Simulation summary

Sc2InAlN4 (scandium indium aluminum nitride) [Pmmm, orthorhombic], pressure: 20 GPa; GGA-PBEsol (remark: doubtful); static dielectric constant ε0 43.7
RuPdGe2 (ruthenium palladium germanide) [Pmn21, orthorhombic], -1.5% equibiaxial strain in (100); r²SCAN; cell length a 3.290 Å; b 5.666 Å; lattice parameter c 6.478 Å; D_calc 9.700 g/cc; average distance from each atom to its closest neighbor 2.462 Å; shortest Pd–X distance (X in the first shell) 2.443 Å
CsCuZrN2 [P-4m2]; PET-MAD-S 1.6 (machine-learned potential); incompressibility 75 GPa
Ba2LaTaO6 (barium lanthanum tantalum oxide) [R-3, rhombohedral]; GGA-PBEsol; cell length a 6.120 Å; lattice parameter c 14.66 Å; D_calc 7.232 g/cc; average distance from each atom to its closest neighbor 2.172 Å
GeC11 [P-6m2, hexagonal]; LDA; calculated electronic band gap 0.00 eV
hafnium ditelluride (HfTe2) [Pa-3, cubic]; LDA; calculated electronic band gap 0.00 eV
Ta2Mo2SeTe7 [Pm]; rVV10; atomic volume 26.5 Å^3/atom
In3GaSe4 (indium gallium selenide) [I-42m, tetragonal]; GGA-PBEsol; atomic volume 25.5 Å^3/atom